| compound | space group | system | functional | remark | result |
|---|---|---|---|---|---|
| RbPaS3 | Pm-3m, cubic | Cl(S) center | r2SCAN+rVV10 with HSE06 band edges | - | number of singly occupied orbitals in the +1 charge state 0.00; number of singly occupied orbitals in the 0 charge state 1 |
| orthorhombic magnesium germanium nitride | - | V(Mg) center | r2SCAN with HSE06 band edges | - | number of singly occupied orbitals in the -1 charge state 1; number of singly occupied orbitals in the -2 charge state 0.00 |
| Ag2CdSnSe2S2 | Fmm2 | N on Se's site | r2SCAN+rVV10 with HSE06 band edges | - | number of singly occupied orbitals in the 0 charge state 1; number of singly occupied orbitals in the -1 charge state 0.00 |
| Cd2ZnO3 | Imm2 | Li on Cd's site | r2SCAN with HSE06 band edges | further charges may be stable | number of singly occupied orbitals in the 0 charge state 1; number of singly occupied orbitals in the -1 charge state 0.00 |